Compound; Symmetry; Case; Functional; Remark; Energy of substitution [eV]
Ta4WRu3; I4/mmm; Zr substituting for Ta, 1 in 16; GGA-PBEsol; -; -0.46
SrN₆; No. 70; S_{N} (3-fold site), substituted fraction x = 1/36; PBEsol+D3(BJ); doubtful: it includes the strain energy of another functional's geometry; 1.14
In₇GaP₄As₄; No. 25; S_{As} (next to 4 In), substituted fraction x = 1/8; MACE-MPA-0 (machine-learned potential); -; -0.32
RuNiGaAl; No. 47; Si_{Al}, substituted fraction x = 1/8; HSE06 hybrid DFT; -; 0.75
rock-salt SnTe; No. 225; S_{Te}, substituted fraction x = 1/16; r2SCAN meta-GGA; doubtful: the cells may differ in a second way, such as a distortion that only some of them made, so their differences needn't come from the stated change; -0.24
CaGeO₃ perovskite; No. 62; Te_{Ca}, substituted fraction x = 1/8; PET-MAD-S 1.6 (machine-learned potential); -; 9.32
L12 TiAl₃; No. 221; Pt_{Al}, substituted fraction x = 1/24; PET-OMat-S (machine-learned potential); -; -2.18
VMoPtNi; No. 47; Fe_{V}, substituted fraction x = 1/8; r2SCAN meta-GGA; -; 0.86
Cd₂HgSe₂Te; No. 44; Bi_{Te}, substituted fraction x = 1/5; r2SCAN meta-GGA; -; 1.83
Bi₈Te₃; No. 12; In_{Bi} (site 4 of 4), substituted fraction x = 1/24; HSE06 hybrid DFT; doubtful: it includes the strain energy of another functional's geometry; 0.51
Mo2RhCo; P4/mmm; Nb substituting for Mo, 1 in 16; BLYP; doubtful: it includes the strain energy of another functional's geometry; -0.44
Zr₆NO; No. 163; F_{O}, substituted fraction x = 1/4; GGA-PBEsol; -; 1.94
Cd₂Zn₃Se₅; No. 119; Au_{Zn} (site 1 of 2), substituted fraction x = 1/9; GGA-PBEsol; doubtful: it relaxed to a cell whose proportions differ from the given one's by over 8%; 2.18
PtNi₃GeSi₃; No. 146; Pd_{Pt}, substituted fraction x = 1/4; DFT-LDA; doubtful: it includes the strain energy of another functional's geometry; -0.01
La₃Co₂In₄; No. 143; Zn_{In} (next to 3 In and 6 La), substituted fraction x = 1/12; GGA-PBEsol; -; 0.22
D022 VAl₃; -; Mn_{Al} (site 2 of 2), substituted fraction x = 1/27; GGA-PBEsol; -; 0.84
Nb₃B₄; No. 12; Hf_{Nb} (7-fold site), substituted fraction x = 1/15; r2SCAN meta-GGA; -; -0.19
Ca3Zn2Ga9; C2/m; Ba substituting for Ca (12-fold site), 1 in 6; HSE06 hybrid DFT; -; 0.21
β′-MoO₃; No. 14; Mn_{Mo} (4-fold site), substituted fraction x = 1/8; SCAN+rVV10; doubtful: it includes the strain energy of another functional's geometry; 4.72
kotulskite (PdTe); -; Ru_{Pd}, substituted fraction x = 1/16; vdW-DF-C09; doubtful: it includes the strain energy of another functional's geometry; 1.00
Mo₃B₂; No. 127; Co_{Mo} (12-fold site), substituted fraction x = 1/18; rMS-RPBEl; doubtful: it includes the strain energy of another functional's geometry; -0.09
Mg₃RhPd₂Ga₃; No. 189; Cd_{Mg}, substituted fraction x = 1/9; r2SCAN+SOC; doubtful: it includes the strain energy of another functional's geometry; 0.65
SnSi₂Ge₃; No. 4; Al_{Sn}, substituted fraction x = 1/4; GGA-PBEsol; doubtful; 0.13
Hf₄FeGa; No. 124; Al_{Ga}, substituted fraction x = 1/4; MACE-MPA-0 (machine-learned potential); -; 0.37